| Compound | Symmetry | System | Theory | Remark | Result |
|---|---|---|---|---|---|
| AlBiSe | Pnma | on the lattice of AlBiTe | HSE06 hybrid DFT | - | computed minimum direct band gap 1.709 eV; median photon energy hν for optical transitions 4.269 eV |
| PtFe7 | Cmmm, orthorhombic | -1% biaxial strain in the (010) plane | MEAM (force field) | doubtful: it relaxed to a cell whose proportions differ from the given one's by over 8% | atomic volume 12 Å^3/atom |
| PdCoTi2 | P4/mmm, tetragonal | - | v2-sregTM | - | electronic density of states near the Fermi level (within about 0.2 eV) 1.176 states/eV per atom; average Fermi velocity 2.205 10⁵ m/s |
| Al4Co3Ag | P4/mmm, tetragonal | - | PET-OMat-S (machine-learned potential) | - | VRH shear modulus G 72.49 GPa; VRH Young's modulus 185.1 GPa; second-order elastic constant C11 237.4 GPa; second-order elastic constant C12 93.36 GPa; second-order elastic constant C13 104.8 GPa; second-order elastic constant C33 172.7 GPa |